{"compound": "CaCuZn", "space_group": "Imma", "method": "DFT-PBEsol", "remark": "without LO-TO splitting", "highest Γ-point phonon frequency [cm^-1]": 215}
{"compound": "Pt8SnGe", "space_group": "C2/m", "method": "DFT-PBEsol", "remark": "without LO-TO splitting", "highest Γ-point phonon frequency [cm^-1]": 243}
{"compound": "Heusler MnPd2In", "system": "-0.75% biaxial strain in the (001) plane", "method": "MACE-MPA-0 (machine-learned potential)", "remark": "without LO-TO splitting", "highest Γ-point phonon frequency [cm^-1]": 161}
{"compound": "Fe2Ni", "space_group": "Cmmm", "method": "MACE-MPA-0 (machine-learned potential)", "remark": "without LO-TO splitting", "highest Γ-point phonon frequency [cm^-1]": 226}
{"compound": "Ti6SeO5", "space_group": "P-62m", "system": "+2% biaxial strain in the (10-10) plane, other dimensions held", "method": "DFT-r2SCAN", "remark": "without LO-TO splitting", "highest Γ-point phonon frequency [cm^-1]": 443}
{"compound": "InAl3P3Sb", "space_group": "P3m1", "system": "on the lattice of InGa3P3Sb", "method": "DFT-r2SCAN", "remark": "without LO-TO splitting", "highest Γ-point phonon frequency [cm^-1]": 455}
{"compound": "Al3P2As", "space_group": "Pmn2_1", "method": "GFN1-xTB (tight binding)", "remark": "without LO-TO splitting", "highest Γ-point phonon frequency [cm^-1]": 423}
{"compound": "SrPdP", "space_group": "I4_1md", "method": "DFT-HSE06", "remark": "without LO-TO splitting", "highest Γ-point phonon frequency [cm^-1]": 301}